DFT results

compound, system, method, remark, result
SiCl4* → SiCl3* + Cl* on Si/Ti-terminated Ti5Si3(0001), -, harmonic transition-state theory on optB88-vdW//rev-vdW-DF2, "the same calculation in rev-vdW-DF2 missed its lab check on barriers; the program warned about an electronic state; the barrier may be too low, as DFT didn't follow the whole path", "log10 of the forward rate constant in s⁻¹ (200 °C) 12.3; log10 of the forward rate constant in s⁻¹ (300 °C) 12.3; log10 of the forward rate constant in s⁻¹ (400 °C) 12.3; log10 of the backward rate constant in s⁻¹ (300 °C, per site at unit coverages) -7.8; log10 of the reaction probability per collision from the gas (300 °C) 0.0"
reaction Ru(Me-amd)2(CO)2* → Ru(Me-amd)2(CO)* + CO* on Ru(0001), "Me-amd: N,N'-dimethylacetamidinate", harmonic transition-state theory on optB88-vdW//rev-vdW-DF2, "the same calculation in rev-vdW-DF2 missed its lab check on barriers; the barrier may be far too high, as the path may not begin at the reactant's lowest pose", "log10 of the forward rate constant in s⁻¹ (200 °C) 10.2; log10 of the forward rate constant in s⁻¹ (300 °C) 10.6; log10 of the forward rate constant in s⁻¹ (400 °C) 10.9; log10 of the backward rate constant in s⁻¹ (300 °C, per site at unit coverages) 8.0"
the reaction Al(Me-amd)(CH3)2* → Al(CH3)2* + Me-amd* on Al-terminated NiAl(100), "Me-amd: N,N'-dimethylacetamidinate", harmonic transition-state theory on optB88-vdW//rev-vdW-DF2, "the same calculation in rev-vdW-DF2 missed its lab check on barriers; the barrier may be far too high, as the path may not begin at the reactant's lowest pose", "log10 of the forward rate constant in s⁻¹ (200 °C) 6.4; log10 of the forward rate constant in s⁻¹ (300 °C) 7.8; log10 of the forward rate constant in s⁻¹ (400 °C) 8.7; log10 of the backward rate constant in s⁻¹ (300 °C, per site at unit coverages) 7.2; log10 of the reaction probability per collision from the gas (300 °C) 0.0"
cyclo[C(CH3)(O)CHCCCH]* → CH3C(O)CHCCCH* on Rh(100), -, harmonic transition-state theory on optB88-vdW//rev-vdW-DF2, the same calculation in rev-vdW-DF2 missed its lab check on barriers, log10 of the forward rate constant in s⁻¹ (200 °C) 3.1; log10 of the forward rate constant in s⁻¹ (300 °C) 5.0; log10 of the forward rate constant in s⁻¹ (400 °C) 6.4; log10 of the backward rate constant in s⁻¹ (300 °C) -2.7
Si2H6* → 2 SiH3* on Cl-precovered Mo(321) (7.2 Cl/nm²), 1.11 nm² cell, harmonic transition-state theory on r2SCAN+rVV10//rev-vdW-DF2, "the same calculation in rev-vdW-DF2 missed its lab check on clean surfaces' barriers; the layer rearranges into a higher form than its reference, and a lower one may exist; an adsorbed state may be short-lived; it may split as it lands; only an estimate, as no saddle converged", log10 of the forward rate constant in s⁻¹ (200 °C) 9.6; log10 of the forward rate constant in s⁻¹ (300 °C) 10.1; log10 of the forward rate constant in s⁻¹ (400 °C) 10.5
SiH3N(CH3)2* ⟶ N(CH3)2* + SiH3* on Ni/Si-terminated NiSi(111) with an acetylacetonate areal density of 1.9 per nm², "1.54 nm² cell, acac: acetylacetonate", harmonic transition-state theory on optB88-vdW//rev-vdW-DF2, "the same calculation in rev-vdW-DF2 missed its lab check on clean surfaces' barriers; an adsorbed state may be short-lived; no saddle, and the path may rise further; may be too fast, as any rise to the separated fragments isn't counted", log10 of the forward rate constant in s⁻¹ (200 °C) 6.0; log10 of the forward rate constant in s⁻¹ (300 °C) 6.8; log10 of the forward rate constant in s⁻¹ (400 °C) 7.4
the reaction Al(CH3)2Cl* → Al(CH3)2* + Cl* on Al/Co-terminated CoAl(110) precovered with 6.6 Cl per nm², 0.91 nm² cell, harmonic transition-state theory on RPBE//rev-vdW-DF2, "an adsorbed state may be short-lived; the program warned about an electronic state; the layer rearranges into a higher form than its reference, and a lower one may exist; no saddle, and the path may rise further; may be too fast, as any rise to the separated fragments isn't counted; the reactant is unbound in this method, so this means little", log10 of the forward rate constant in s⁻¹ (200 °C) 7.5; log10 of the forward rate constant in s⁻¹ (300 °C) 8.4; log10 of the forward rate constant in s⁻¹ (400 °C) 9.0
the reaction Al(C2H5)3* + CuCl* → Al(C2H5)3Cl* + Cu* on Al/Cu-terminated η2-CuAl(001) (axes b < c < a), -, harmonic transition-state theory on optB88-vdW//rev-vdW-DF2, "the same calculation in rev-vdW-DF2 missed its lab check on barriers; only an estimate, as no saddle converged", "log10 of the forward rate constant in s⁻¹ (200 °C, per site at unit coverages) 4.8; log10 of the forward rate constant in s⁻¹ (300 °C, per site at unit coverages) 6.1; log10 of the forward rate constant in s⁻¹ (400 °C, per site at unit coverages) 7.0; log10 of the backward rate constant in s⁻¹ (300 °C, per site at unit coverages) 8.3"
the reaction TaH3Cp2* + H* → TaH2Cp2* + H2* on N-terminated ε-TaN(10-11), -, harmonic transition-state theory on RPBE//rev-vdW-DF2, "an adsorbate's ring lies on the surface, and has nearly left its metal; the barrier may be far too high, as the path may not begin at the reactant's lowest pose; no saddle, and the path may rise further; a reactant or product has no intact minimum", "log10 of the forward rate constant in s⁻¹ (200 °C, per site at unit coverages) -10.7; log10 of the forward rate constant in s⁻¹ (300 °C, per site at unit coverages) -6.3; log10 of the forward rate constant in s⁻¹ (400 °C, per site at unit coverages) -3.1"
reaction Mo(C6H6)2* → Mo(cyclo[CCHCHCHCHCH])(C6H6)* + H* on Si-terminated Mo5Si3(110), -, harmonic transition-state theory on r2SCAN+rVV10//rev-vdW-DF2, the same calculation in rev-vdW-DF2 missed its lab check on barriers, "log10 of the forward rate constant in s⁻¹ (200 °C) 5.7; log10 of the forward rate constant in s⁻¹ (300 °C) 6.8; log10 of the forward rate constant in s⁻¹ (400 °C) 7.7; log10 of the backward rate constant in s⁻¹ (300 °C, per site at unit coverages) -11.7; log10 of the reaction probability per collision from the gas (300 °C) -0.1"
the reaction NH3* → NH2* + H* on Ir(111) precovered with 2.9 PF3 per nm², 1.03 nm² cell, harmonic transition-state theory on RPBE//rev-vdW-DF2, -, "log10 of the forward rate constant in s⁻¹ (200 °C) -0.6; log10 of the forward rate constant in s⁻¹ (300 °C) 1.7; log10 of the forward rate constant in s⁻¹ (400 °C) 3.3; log10 of the backward rate constant in s⁻¹ (300 °C, per site at unit coverages) 6.6"
reaction Si2H6* → SiH3SiH2* + H* on Si-terminated MnP-type RhSi(011) (axes b < a < c) precovered with 4.4 CH2CHCH2 per nm², 1.58 nm² cell, harmonic transition-state theory on rev-vdW-DF2, "this method missed its lab check on clean surfaces' barriers; an adsorbed state may be short-lived; the barrier may be too high, as the path starts above the reactants' lowest state; the layer rearranges into a higher form than its reference, and a lower one may exist; the saddle is mainly another motion than the bond's breaking", log10 of the forward rate constant in s⁻¹ (200 °C) -1.1; log10 of the forward rate constant in s⁻¹ (300 °C) 0.9; log10 of the forward rate constant in s⁻¹ (400 °C) 2.3
reaction Mo(cyclo[CCHCHCHCHCH])(C6H6)* → Mo(C6H6)* + cyclo[CCHCHCHCHCH]* on Mo/N-terminated β-Mo2N(001), -, harmonic transition-state theory on rev-vdW-DF2, "this method missed its lab check on barriers; an adsorbate's ring lies on the surface, and has nearly left its metal; a much lower path may exist", log10 of the forward rate constant in s⁻¹ (200 °C) -6.1; log10 of the forward rate constant in s⁻¹ (300 °C) -2.8; log10 of the forward rate constant in s⁻¹ (400 °C) -0.5
surface reaction Al(C2H5)2(CH3O)* → Al(C2H5)(CH3O)* + C2H5* over Al-terminated D0_23-ZrAl3(110), -, harmonic transition-state theory on RPBE//rev-vdW-DF2, -, "log10 of the forward rate constant in s⁻¹ (200 °C) 11.0; log10 of the forward rate constant in s⁻¹ (300 °C) 11.2; log10 of the forward rate constant in s⁻¹ (400 °C) 11.4; log10 of the backward rate constant in s⁻¹ (300 °C, per site at unit coverages) 7.0; log10 of the reaction probability per collision from the gas (300 °C) -0.8"
elementary step SiBr2CH3(ad) → CH3(ad) + SiBr2(ad) on HfSi(210) terminated by Si atoms (axis order b < c < a), -, harmonic transition-state theory on r2SCAN+rVV10//rev-vdW-DF2, the same calculation in rev-vdW-DF2 missed its lab check on barriers, "log10 of the forward rate constant in s⁻¹ (200 °C) -2.8; log10 of the forward rate constant in s⁻¹ (300 °C) -0.1; log10 of the forward rate constant in s⁻¹ (400 °C) 1.9; log10 of the backward rate constant in s⁻¹ (300 °C, per site at unit coverages) 7.7"
adsorbed NH3 reacting with adsorbed F to give adsorbed NH2 plus adsorbed HF on the ZrSi2(021) surface (axes c < a < b) terminated by Si, -, harmonic transition-state theory on optB88-vdW//rev-vdW-DF2, the same calculation in rev-vdW-DF2 missed its lab check on barriers, "log10 of the forward rate constant in s⁻¹ (200 °C, per site at unit coverages) 2.0; log10 of the forward rate constant in s⁻¹ (300 °C, per site at unit coverages) 3.8; log10 of the forward rate constant in s⁻¹ (400 °C, per site at unit coverages) 5.1; log10 of the backward rate constant in s⁻¹ (300 °C, per site at unit coverages) 7.9"